Calculated properties

Formula, Space group, System, Functional, Remark, Surface formation energy [J/m^2]
CuGeAsS, R3m, "(11-20) surface, 7.6 Å film", HSE12s, doubtful: it includes the strain energy of another functional's geometry, 0.6